C on O's site near the interface of amorphous SiO2 on β-Ga2O3(-201), β-Ga2O3, 3.2 Å from interface 1 by r²SCAN (remark: one site in one model; shallow levels aren't counted; includes a wider rearrangement of the stack; its depth differs with its charge) → equilibrium charge state for EF at EV of β-Ga2O3 6 e, lowest-formation-energy charge state, EF at CBM of β-Ga2O3 -2 e
W on Ga's site near the interface of amorphous Al2O3 on β-Ga2O3(-201), β-Ga2O3, 7.0 Å from interface 1 by HISS (remark: one site in one model; shallow levels aren't counted) → equilibrium charge state for EF at EV of β-Ga2O3 3 e, lowest-formation-energy charge state, EF at CBM of β-Ga2O3 0.00 e